Calculated properties

We ran r2SCAN on monoclinic IrPt₃Ge₄ [Pm, monoclinic] and found that its density of states within about 0.4 eV of the Fermi level is 0.253 states/eV per atom.
We ran r2SCAN on tetragonal V₃B₂ [P4/mbm, tetragonal] and found that its density of states within about 0.4 eV of the Fermi level is 0.367 states/eV per atom.
When Be substituting for Si in Co2AlSi2 [P-3m1] (16.7% Be) is calculated with HSE03, the density of states within about 0.4 eV of the Fermi level is 0.395 states/eV per atom.
When rhombohedral V₂Mn₃CoSi₂ [R3m, rhombohedral] is calculated with r2SCAN (remark: doubtful: the average over energy may be far from the value at the Fermi level itself, and can even change the other way), the density of states within about 0.4 eV of the Fermi level is 0.346 states/eV per atom.
We ran r2SCAN on a neutral La vacancy in SrLaRu2Si2 [P4mm] (24-atom cell) and found that its density of states within about 0.4 eV of the Fermi level is 0.488 states/eV per atom.
We ran r2SCAN on a neutral Hᵢ center in orthorhombic YRhGe [Pnma, orthorhombic] (supercell of 24 atoms) and found that its density of states within about 0.4 eV of the Fermi level is 0.466 states/eV per atom.
When a Bi_Te center (next to 3 Ir) in monoclinic RhIr₂Te₆ [C2/m, monoclinic] (4.17% Bi doping) is calculated with HSE06, the density of states within about 0.4 eV of the Fermi level is 0.195 states/eV per atom.
When a neutral Sc interstitial in Sc6InS4 [P21/m] (44-atom cell) is calculated with HISS, the density of states within about 0.4 eV of the Fermi level is 0.421 states/eV per atom.
When a Cu_Zn center in tetragonal Sc₄Co₃Zn [P4/mmm, tetragonal] (1-in-4 replacement) is calculated with r²SCAN+rVV10, the density of states within about 0.4 eV of the Fermi level is 0.501 states/eV per atom, the spin polarisation near the Fermi level is 13.59 % and the largest spin moment on one atom is 1.197 μB.
We ran r²SCAN+D3(BJ) on tetragonal Y₃CuZnAg [I4/mmm, tetragonal] and found that its density of states within about 0.4 eV of the Fermi level is 0.696 states/eV per atom.
When fluorite-type PtSn₂ is calculated with PBEsol, the density of states within about 0.4 eV of the Fermi level is 0.365 states/eV per atom.
We ran r²SCAN+SOC on Zr3TiWSi3 [P-6c2] and found that its density of states within about 0.4 eV of the Fermi level is 0.553 states/eV per atom.
When a neutral O interstitial in La5SnGe2 [Fmmm] (32-atom cell) is calculated with PBEsol (remark: doubtful: this method may have relaxed the cell to another structure than the given one), the density of states within about 0.4 eV of the Fermi level is 1.000 states/eV per atom.
We ran PBEsol on a neutral Hᵢ center in tetragonal Hf₃Zr₂C₅ [I4/mmm, tetragonal] (supercell of 50 atoms) and found that its density of states within about 0.4 eV of the Fermi level is 0.153 states/eV per atom.
We ran r²SCAN+D3(BJ)-ATM+SOC on tetragonal Zr₈Ti₁₅VMo₈ [I4mm, tetragonal] and found that its density of states within about 0.4 eV of the Fermi level is 1.336 states/eV per atom.
When a neutral Pt vacancy (site 2 of 4) in Ta2Pt9In [P4/mmm] (24-atom cell) is calculated with PBEsol, the density of states within about 0.4 eV of the Fermi level is 0.556 states/eV per atom.